Calculated properties

1. reaction Ru(acac)3* + H* → Ru(acac)2* + Hacac* on Ru(0001), Hacac: acetylacetone (enol), acac: acetylacetonate: harmonic transition-state theory on rev-vdW-DF2 (remark: this method missed its lab check on barriers; an adsorbed state has a lower form, perhaps behind a barrier; only an estimate, as no saddle converged) common logarithm of the rate constant of the forward reaction in s⁻¹ per site, at 200 °C and unit coverages 2.9, common logarithm of the rate constant of the forward reaction in s⁻¹ per site, at 300 °C and unit coverages 4.7, common logarithm of the rate constant of the forward reaction in s⁻¹ per site, at 400 °C and unit coverages 6.0
2. reaction Ti(NH3)Cp2* → TiCp2* + NH3* on N/Ti-terminated TiN(100): harmonic transition-state theory on RPBE//rev-vdW-DF2 (remark: the barrier may be far too high, as the path may not begin at the reactant's lowest pose) base-10 logarithm of the forward reaction rate constant in s⁻¹ at 200 °C 13.0, base-10 logarithm of the forward reaction rate constant in s⁻¹ at 300 °C 13.1, base-10 logarithm of the forward reaction rate constant in s⁻¹ at 400 °C 13.1, log10 kb (s⁻¹ per site, unit coverages) at 300 °C 10.1
3. reaction Ti(cyclo[CCHCHCHCH])* → Ti* + cyclo[CCHCHCHCH]* on Si-terminated C49-TiSi2(021) (axes a < c < b): harmonic transition-state theory on r²SCAN+rVV10//rev-vdW-DF2 (remark: the same calculation in rev-vdW-DF2 missed its lab check on barriers) base-10 logarithm of the forward reaction rate constant in s⁻¹ at 200 °C -11.9, base-10 logarithm of the forward reaction rate constant in s⁻¹ at 300 °C -7.4, base-10 logarithm of the forward reaction rate constant in s⁻¹ at 400 °C -4.3, log10 kb (s⁻¹ per site, unit coverages) at 300 °C 4.5
4. CO2 dissociation to CO + O on Mo(110) with 7.1 preadsorbed CO per nm², in-plane cell area 1.12 nm²: harmonic transition-state theory on optB88-vdW//rev-vdW-DF2 (remark: the same calculation in rev-vdW-DF2 missed its lab check on clean surfaces' barriers; no saddle, as the path falls straight to the products) base-10 logarithm of the forward reaction rate constant in s⁻¹ at 200 °C 13.0, base-10 logarithm of the forward reaction rate constant in s⁻¹ at 300 °C 13.1, base-10 logarithm of the forward reaction rate constant in s⁻¹ at 400 °C 13.1, log10 kb (s⁻¹ per site, unit coverages) at 300 °C -1.7
5. decomposition of surface-bound SiHCl to surface-bound SiH and chlorine adatom on Ir(111): harmonic transition-state theory on r²SCAN+rVV10//rev-vdW-DF2 (remark: the same calculation in rev-vdW-DF2 missed its lab check on barriers) base-10 logarithm of the forward reaction rate constant in s⁻¹ at 200 °C 11.1, base-10 logarithm of the forward reaction rate constant in s⁻¹ at 300 °C 11.4, base-10 logarithm of the forward reaction rate constant in s⁻¹ at 400 °C 11.6, log10 kb (s⁻¹ per site, unit coverages) at 300 °C 8.6
6. reaction CN* → C* + N* on Si-terminated tetragonal MoSi2(112): harmonic transition-state theory on r²SCAN+rVV10//rev-vdW-DF2 (remark: the same calculation in rev-vdW-DF2 missed its lab check on barriers; the surface itself rearranges; a much lower path may exist) base-10 logarithm of the forward reaction rate constant in s⁻¹ at 200 °C -10.4, base-10 logarithm of the forward reaction rate constant in s⁻¹ at 300 °C -6.6, base-10 logarithm of the forward reaction rate constant in s⁻¹ at 400 °C -4.0, log10 kb (s⁻¹ per site, unit coverages) at 300 °C -6.0
7. decomposition of surface-bound PH3 to surface-bound PH2 and hydrogen adatom on Rh(111): harmonic transition-state theory on r²SCAN+rVV10//rev-vdW-DF2 (remark: the same calculation in rev-vdW-DF2 missed its lab check on barriers; the saddle is mainly another motion than the bond's breaking; the slab's lower magnetic state isn't used) base-10 logarithm of the forward reaction rate constant in s⁻¹ at 200 °C 11.4, base-10 logarithm of the forward reaction rate constant in s⁻¹ at 300 °C 11.5, base-10 logarithm of the forward reaction rate constant in s⁻¹ at 400 °C 11.6, log10 kb (s⁻¹ per site, unit coverages) at 300 °C 3.4, log10 of the reactive sticking probability at 300 °C 0.0
8. PO* → O* + P* on the Si-terminated IrSi(011) surface (b < a < c setting): harmonic transition-state theory on RPBE//rev-vdW-DF2 base-10 logarithm of the forward reaction rate constant in s⁻¹ at 200 °C 0.0, base-10 logarithm of the forward reaction rate constant in s⁻¹ at 300 °C 2.3, base-10 logarithm of the forward reaction rate constant in s⁻¹ at 400 °C 4.0, log10 kb (s⁻¹ per site, unit coverages) at 300 °C 12.4